First-principles data

| crystal | space group | functional | density of states within about 0.2 eV of the Fermi level [states/eV per atom] |
|---|---|---|---|
| hexagonal ScPt2Al3 | P6/mmm | r²SCAN+SOC | 0.416 |
| Ta2WMoC4 | Pmm2 | HSE06 hybrid DFT | 0.372 |